First-principles data

With r2SCAN, we obtain for Ti₈Zn₃Pt (C2/m) an average bond length from Pt to its 8 closest atoms of 2.747 angstrom and an average bond length from Zn to its 8 closest atoms of 2.741 angstrom.
With PBEsol, we obtain for Ti₃Ru₂PtFe₃Al₃ (Imm2) an average bond length from Pt to its 8 closest atoms of 2.600 angstrom.
With r2SCAN, we obtain for Ta₁₀NiPt (C2/m) an average bond length from Pt to its 8 closest atoms of 2.800 angstrom and an average bond length from Ni to its 8 closest atoms of 2.782 angstrom.